DFT results

MACE-MPA-0+D3(BJ) (machine-learned potential) run on Ba2F2BrCl (#99), oxygen replacing chlorine, 1 in 4 finished: ΔE_sub = 2.4 eV
PBE run on elemental selenium (#55), substitutional sulfur, 1 in 32 finished: ΔE_sub = 0.4 eV
LAK run on AlB2P2As (#44), tin replacing aluminum, 1 in 5 (remark: doubtful: it includes the strain energy of another functional's geometry) finished: ΔE_sub = 3.1 eV
PBEsol run on wittichenite Cu3BiS3, iodine replacing sulfur (site 2 of 3), 1 in 12 (remark: doubtful: it includes the strain energy of another functional's geometry) finished: ΔE_sub = 0.8 eV
MACE-MPA-0 (machine-learned potential) run on ordered Fe2As0.5P0.5 (#99), germanium replacing arsenic, 1 in 4 (remark: not the ground state) finished: ΔE_sub = 0.2 eV
PBE+D3(BJ) run on MgAl2SiO6 (P-3m1), Au substituting for Mg, 1 in 4 finished: ΔE_sub = 8.7 eV
LDA run on GaZnInO4 (#160), nitrogen replacing oxygen (next to 1 Ga and 3 In), 1 in 16 (remark: doubtful: it includes the strain energy of another functional's geometry) finished: ΔE_sub = 4.9 eV
LDA run on ordered Ge0.125Si0.875 (#146), indium replacing germanium, 1 in 4 (remark: doubtful: it includes the strain energy of another functional's geometry) finished: ΔE_sub = 0.7 eV
PET-OMat-S (machine-learned potential) run on ZnSnO3 (R32), Al substituting for Sn, 1 in 8 finished: ΔE_sub = -2.1 eV
r²SCAN run on ZrVN2 (#164), niobium replacing zirconium, under -4.5% of biaxial strain in the (0001) plane (on the ordered crystal's own axes), 1 in 9 finished: ΔE_sub = -0.1 eV
LDA run on Cu3Sn (#194), zinc replacing tin, 1 in 6 (remark: doubtful: it includes the strain energy of another functional's geometry) finished: ΔE_sub = -0.2 eV
AM05 run on LiPtGa2 (Fm-3m), Zn substituting for Ga, 1 in 16 (remark: doubtful: it includes the strain energy of another functional's geometry) finished: ΔE_sub = 0.2 eV
PBE run on K2TaNbO6 (#25), zirconium replacing tantalum, 1 in 4 finished: ΔE_sub = 0.8 eV
PBE run on Hg2Zn2S3Se (#156), indium replacing zinc (site 1 of 4), 1 in 12 finished: ΔE_sub = 0.7 eV
PBE run on ordered W0.25Mo0.75S2 (#25), selenium replacing sulfur (site 3 of 4), 1 in 16 (remark: doubtful: it includes the strain energy of another functional's geometry) finished: ΔE_sub = 0.4 eV
optB88-vdW run on SnGeSeTe (#160), antimony replacing tellurium, 1 in 7 (remark: doubtful: it relaxed to a cell whose proportions differ from the given one's by over 8%) finished: ΔE_sub = 1.0 eV
PBE run on NbWSe3Te (#156), bismuth replacing tungsten, 1 in 4 (remark: doubtful: it includes the strain energy of another functional's geometry) finished: ΔE_sub = 3.2 eV
r²SCAN run on SrAuSi3 (#107), silver replacing gold, 1 in 5 (remark: doubtful: it includes the strain energy of another functional's geometry) finished: ΔE_sub = 1.0 eV
PET-OMat-S (machine-learned potential) run on Ti3SnS8, Nb substituting for Ti in a sheet, 1 in 9 finished: ΔE_sub = 0.8 eV
PBEsol run on wurtzite zinc telluride (#186), bromine replacing tellurium, 1 in 18 finished: ΔE_sub = 0.7 eV
PET-OMat-S+D3(BJ) (machine-learned potential) run on BST 50/50 (#8), calcium replacing barium, 1 in 4 finished: ΔE_sub = 0.1 eV
r²SCAN run on LiBGeO4 (#82), mercury replacing lithium, under -1.2% of biaxial strain in the (001) plane, 1 in 8 finished: ΔE_sub = 6.8 eV
PBEsol run on Mg2AsCl (P3m1), Si substituting for As, under -1.2% of biaxial strain in the (0001) plane (on the ordered crystal's own axes), 1 in 9 (remark: doubtful) finished: ΔE_sub = 2.3 eV
LDA run on elemental phosphorus, substitutional zinc in a sheet, 1 in 32 (remark: doubtful: it includes the strain energy of another functional's geometry) finished: ΔE_sub = 1.3 eV
PBEsol run on GaAlNAs (#156), iron replacing gallium (4-fold site), 1 in 8 finished: ΔE_sub = 0.3 eV
PBEsol run on ordered In0.5Ga0.5P (#6), carbon replacing phosphorus (site 4 of 6), 1 in 12 finished: ΔE_sub = 2.8 eV
PBEsol run on ordered Si0.5Ge0.5 (#156), carbon replacing germanium (site 3 of 6), 1 in 18 (remark: doubtful: it includes the strain energy of another functional's geometry) finished: ΔE_sub = 1.2 eV
r²SCAN run on dicopper sulfide (#63), phosphorus replacing sulfur, 1 in 8 finished: ΔE_sub = 0.7 eV
PBE run on ordered In1.5Ga0.5O3 (#146), tin replacing indium (site 3 of 3), 1 in 12 finished: ΔE_sub = 0.4 eV
PET-OMat-S (machine-learned potential) run on NbSiC2 (#186), scandium replacing niobium, 1 in 8 finished: ΔE_sub = -0.6 eV
AM05 run on α-Ga2O3 (R-3c), In substituting for Ga, 1 in 16 (remark: doubtful: it includes the strain energy of another functional's geometry) finished: ΔE_sub = 1.2 eV
PBE run on chalcopyrite cadmium germanium diarsenide, tin replacing germanium, 1 in 8 (remark: doubtful: it includes the strain energy of another functional's geometry) finished: ΔE_sub = 0.0 eV